Simulation summary

When an In atom (neighbours O at 2.07, 2.07, 2.11, 2.22 and 2.27 Å; nearest metal Zn at 3.18 Å; 3.2 Å from the defect) at interstitial H (charge 0; as H on metal; nearest metals Zn at 1.7 Å, Zn at 1.7 Å, Ga at 2.8 Å, In at 3.1 Å and In at 3.2 Å) in amorphous InGaZnO4 (cooled at 3 K/ps) is calculated with r2SCAN (remark: a learned potential made the glass; the structure isn't a minimum in HSE06; this form is never the stable one in HSE06), the s contribution to the local spin moment in the PAW sphere is -0.002 electrons, the on-site p spin magnetisation within the PAW radius is -0.001 electrons and the d-orbital spin population in the atom's PAW sphere is 0.001 electrons.